Calculated properties

crystal & symmetry & method & result \\
\hline
Tl$_2$CuICl$_3$ & Immm & HSE06 & max abs(m) in Cu atomic spheres 0.56 μ_B \\
CaB4Se7 & Pmn21 & r2SCAN & 2p orbital population per B atom (occupied states) 2.4; 4p orbital population per Se atom (occupied states) 4.3; band center ε_4p − E$_{VBM}$ of occupied Se states -2.91 eV \\
LiCo$_6$Ge$_6$ & P6/mmm & r2SCAN & formation energy -0.1 eV/atom \\
C35H24N2O14Rh2 & P-1 & r2SCAN+rVV10 & d$_{NN}$(H–C) 1.08 Å; d$_{NN}$(C–O) 1.16 Å; d$_{NN}$(N–C) 1.34 Å; closest C–C contact distance 1.38 Å; d$_{NN}$(Rh–O) 2.03 Å \\
Y3Mg2Au3Cd & Amm2 & r2SCAN & bandwidth of hyperbolic dispersion 0.00 eV; average interband dielectric loss factor ε″ over the 800–2500 nm band 35 \\
Tl$_2$Ag$_2$NpSe$_4$ & C2/m & r2SCAN+rVV10 & hole effective mass along [010] 0.50 m₀; hole effective mass m$_h$* at 16° from [100] 2.5 m₀; m$_h$* (16° from c*) 3.8 m₀ \\
C9H14BrNO & Cc & r2SCAN+rVV10 & d$_{NN}$(C–H) 1.09 Å; d$_{NN}$(O–N) 1.28 Å; d$_{NN}$(C–N) 1.30 Å; d$_{NN}$(C–Br) 1.97 Å \\
Cs$_2$Rb$_3$ReO$_6$ & C2/m & r2SCAN shifted to the HSE06 gap & index of refraction at 10° to the a-axis for a wavelength of 589 nm 2.01; refractive index n$_b$ at 589 nm 2.02; refractive index at 589 nm nearly normal to the ab plane 2.06 \\
Zr$_3$WN$_6$ & Cmc2$_1$ & r2SCAN & electron effective mass m* 1.10 m₀ \\
Pd$_3$Pt$_3$Cu$_2$ & Pmmm & r2SCAN & average volume of palladium atoms by Bader partitioning 14.4 Å3; average volume of platinum atoms by Bader partitioning 16.7 Å3; average volume of copper atoms by Bader partitioning 10.4 Å3 \\
CsNaNpF6 & P-31c & r2SCAN+U & average volume of cesium atoms by Bader partitioning 38.4 Å3; average volume of sodium atoms by Bader partitioning 8.3 Å3; average volume of neptunium atoms by Bader partitioning 17.2 Å3; average volume of fluorine atoms by Bader partitioning 18.9 Å3 \\
Tl$_4$CeU$_3$S$_{12}$ & Im$\bar{3}$m & r2SCAN+rVV10 & net magnetization 0.0 μB/atom \\
Zn$_4$Ga$_4$Al & I4/mmm & r2SCAN & dip position in the reflection spectrum 690 nm; reflectance at the local minimum of the reflection spectrum 85 % \\
Ca7Ni4Si13 & P4/m & r2SCAN & bare intraband plasma frequency ħω_p 2.52 eV; smallest principal Drude plasma energy ħω_p 1.76 eV; lowest bulk plasmon energy 15.91 eV; absorptance averaged over the solar spectrum in the opaque limit 46 %; luminous transmittance T$_{lum}$ for a 10 nm thin film 21 %; bandwidth of hyperbolic dispersion 0.00 eV \\
SiSeS & Ima2 & r2SCAN+rVV10 shifted to the HSE06 gap & photon energy at which the direct absorption coefficient reaches 1 μm⁻¹ 3.90 eV; computed absorption edge offset above E$_g$ 0.70 eV; photon energy at which the direct absorption coefficient reaches 10 μm⁻¹ 4.46 eV; linear absorption coefficient (direct transitions, 589 nm) 0.00 per μm; limiting efficiency of a 0.5-micrometre-thick solar cell based on the direct absorption spectrum 0.3 % \\
Cu$_3$PSe$_2$S$_2$ & Pmn2$_1$ & r2SCAN shifted to the HSE06 gap & index of refraction for a-polarized light (589 nm) 3.29; refractive index n$_b$ at 589 nm 3.67; refractive index for 589 nm light polarised parallel to the c-axis 3.55 \\